Computed values

Hf(NO3)4 adsorbed on a-Ta2O5 slab with 4.7 surface OH per nm² (in-plane cell area 1.27 nm²) was studied in HSE06-D3(BJ)//r²SCAN+rVV10 (remark: not checked against measurements; one patch of a glass that a learned potential made; the slab has a lower form), where its energy of molecular adsorption, with negative values meaning bound equals -2.49 eV.
Within rev-vdW-DF2//r²SCAN+rVV10, dichlorobis(cyclopentadienyl)hafnium adsorbed on a full inhibitor layer of acetic acid (bound by AcOH → C2H3O2* + ½ H2; 6.7 per nm²), less one molecule per cell, on Cu(111) (clean surface) (in-plane cell area 1.48 nm²) (remark: not checked against measurements; the inhibitors move aside, over an unknown barrier) is found to have an energy of molecular adsorption, with negative values meaning bound of -0.46 eV.
RuO4 adsorbed on a full inhibitor layer of acetylacetone (enol) (bound by Hacac → C5H7O2* + ½ H2; 3.4 per nm²) on bare (100) face of TiN (in-plane cell area 1.78 nm²) was studied in rev-vdW-DF2//r²SCAN+rVV10 (remark: not checked against measurements; it binds more strongly between the inhibitors; its electronic state is in doubt; the adsorbed precursor is ionized, so this holds only at about one per cell), where its energy of molecular adsorption, with negative values meaning bound equals -1.37 eV.
Ethanethiol adsorbed on amorphous SiO2 with 4.1 OH per nm² (1.45 nm² cell) was studied in optB88-vdW//r²SCAN+rVV10 (remark: not checked against measurements; one patch of a glass that a learned potential made; the slab has a lower form), where its energy of molecular adsorption, with negative values meaning bound equals -0.97 eV.
Within r²SCAN+rVV10, Mo(CO)6 adsorbed on a full inhibitor layer of butylphosphonic acid (bound by BuPO3H2 → PC4H10O3* + ½ H2; 5.4 per nm²) on W(110) (clean surface) (in-plane cell area 1.48 nm²) (remark: not checked against measurements) is found to have an energy of molecular adsorption, with negative values meaning bound of -0.55 eV.
(1,3-cyclohexadiene)(p-cymene)ruthenium adsorbed on a full inhibitor layer of (dimethylamino)trimethylsilane (bound by SiMe3(NMe2) → SiC5H14N* + ½ H2; 1.9 per nm²), less one molecule per cell, on Ru(0001) (clean surface) (in-plane cell area 1.57 nm²) was studied in rev-vdW-DF2//r²SCAN+rVV10 (remark: not checked against measurements), where its energy of molecular adsorption, with negative values meaning bound equals -1.56 eV.
MoO2Cl2 adsorbed on a full inhibitor layer of butylphosphonic acid (bound by BuPO3H2 + OH* → PC4H10O3* + H2O; 3.4 per nm²), less one molecule per cell, on a-TiO2 slab with 4.1 surface OH per nm² (in-plane cell area 1.46 nm²) was studied in HSE06-D3(BJ)//r²SCAN+rVV10 (remark: not checked against measurements; one patch of a glass that a learned potential made; the reference layer relaxed to a lower form), where its energy of molecular adsorption, with negative values meaning bound equals -0.94 eV.
Within rev-vdW-DF2//r²SCAN+rVV10, dimethylbis(methylcyclopentadienyl)hafnium adsorbed on a full inhibitor layer of bis(dimethylamino)dimethylsilane (bound by SiMe2(NMe2)2 + H* → SiC4H12N* + C2H7N; 1.7 per nm²) on a-HfO2 slab with 6.7 surface OH per nm² (in-plane cell area 1.19 nm²) (remark: not checked against measurements; crowded by its periodic images; one patch of a glass that a learned potential made) is found to have an energy of molecular adsorption, with negative values meaning bound of -0.60 eV.
Within r²SCAN+rVV10, HfCl4 adsorbed on a full inhibitor layer of acetylacetone (enol) (bound by Hacac → C5H7O2* + H*; 2.6 per nm²), less one molecule per cell, on bare C54-TiSi2(001) (1.57 nm² cell) (remark: not checked against measurements; the slab has a lower form) is found to have an energy of molecular adsorption, with negative values meaning bound of -3.01 eV.
H2 adsorbed on a full inhibitor layer of CF3COOH (bound by CF3COOH + OH* → C2O2F3* + H2O; 3.6 per nm²) on a-Al2O3 slab with 7.2 surface OH per nm² (in-plane cell area 1.11 nm²) was studied in r²SCAN+rVV10 (remark: this method missed its lab check on layers' densities and losses; one patch of a glass that a learned potential made; the slab has a lower form), where its energy of molecular adsorption, with negative values meaning bound equals -0.14 eV.
Within r²SCAN+rVV10, tricarbonyl(trimethylenemethane)ruthenium adsorbed on a full inhibitor layer of bis(dimethylamino)dimethylsilane (bound by SiMe2(NMe2)2 → SiC6H17N2* + ½ H2; 1.2 per nm²), less one molecule per cell, on bare Pt(111) (1.67 nm² cell) (remark: not checked against measurements) is found to have an energy of molecular adsorption, with negative values meaning bound of -4.04 eV.
Mo(C6H6)2 adsorbed on Si(100)-2×1:H, with a single H on every dimer atom (in-plane cell area 1.18 nm²) was studied in r²SCAN+rVV10 (remark: not checked against measurements; a structure isn't fully relaxed), where its energy of molecular adsorption, with negative values meaning bound equals -0.59 eV.
Tetrakis(dimethylamido)hafnium adsorbed on a full inhibitor layer of pivalic acid (bound by tBuCOOH + NH2* → C5H9O2* + NH3; 3.4 per nm²) on amorphous Si3N4 with 4.3 NH2 and 4.3 NH per nm² (1.16 nm² cell) was studied in optB88-vdW//r²SCAN+rVV10 (remark: not checked against measurements; one patch of a glass that a learned potential made; the slab has a lower form), where its energy of molecular adsorption, with negative values meaning bound equals -0.89 eV.
Within r²SCAN+rVV10, bis(tert-butylimido)bis(dimethylamido)molybdenum adsorbed on a full inhibitor layer of trimethoxy(propyl)silane (bound by Si(nPr)(OMe)3 → SiC5H13O2* + CH2O* + ½ H2; 2.0 per nm²) on Mo(110) (clean surface) (in-plane cell area 1.54 nm²) (remark: not checked against measurements) is found to have an energy of molecular adsorption, with negative values meaning bound of -0.90 eV.
MoO2Cl2 adsorbed on a full inhibitor layer of acetic acid (bound by AcOH + OH* → C2H3O2* + H2O; 3.4 per nm²), less one molecule per cell, on amorphous WO3 with 4.1 OH/nm² (model of the native oxide on W) (in-plane cell area 1.46 nm²) was studied in r²SCAN+rVV10 (remark: not checked against measurements; one patch of a glass that a learned potential made), where its energy of molecular adsorption, with negative values meaning bound equals -0.82 eV.
Within optB88-vdW//r²SCAN+rVV10, HfCl4 adsorbed on a full inhibitor layer of acetic acid (bound by AcOH + OH* → C2H3O2* + H2O; 3.8 per nm²), less one molecule per cell, on native-oxide model for ruthenium consisting of a disordered RuO2 layer on Ru(0001) with 3.8 OH per square nanometre (in-plane cell area 1.57 nm²) (remark: not checked against measurements; a better pose may have been missed; its electronic state is in doubt; one patch of a glass that a learned potential made; the reference layer relaxed to a lower form) is found to have an energy of molecular adsorption, with negative values meaning bound of -1.70 eV.